Computed values

| compound | space group | method | result |
|---|---|---|---|
| Sc6FeBi2 | P-62m | r2SCAN | ΔHf -0.46 eV atom⁻¹ |
| TiRhAu | Cmcm | r2SCAN | bare intraband plasma frequency ħω_p 3.64 eV; smallest principal value of unscreened ħω_p 2.93 eV; first (lowest) plasmon energy 11.70 eV; solar energy absorption of an opaque layer 44 %; T_lum (film thickness 10 nm) 16 %; energy width ΔE of the hyperbolic window 0.00 eV |